Calculated properties

formula  case  functional  remark  net Ir growth per cycle (200 °C) [atoms/nm²]  net Ir growth per cycle (300 °C) [atoms/nm²]  net Ir growth per cycle (400 °C) [atoms/nm²]
Ir(hfac)(CO)2/O3/H2 thermal ALD process for Ir on Ir(211)  doses: 10 Pa for 2 s then 100 Pa for 10 s then 100 Pa for 10 s, with 5 s purges, hfac: hexafluoroacetylacetonate  a mean-field microkinetic model on r2SCAN+rVV10//rev-vdW-DF2 (worse than guessing on published processes)  this model missed its lab check; every site acts as a step edge in the model; the precursor already loosens a ligand as it lands; the model has no sink for the precursor's carbon, so any that stays limits growth; self-limited growth  4.0  5.9  4.2